compound; case; method; remark; net Bader charge of Ge [e]; Bader volume of Ge [Å^3]; magnetic moment of the germanium atom, m(Ge) [Bohr magnetons]; nearest-neighbour distance from Ge [Å]
Ge-for-Ti substitution in amorphous Ti42C17N41; averaged over sites; r2SCAN; a learned potential made the glass; 1.60; 10.2; 0.0; 1.86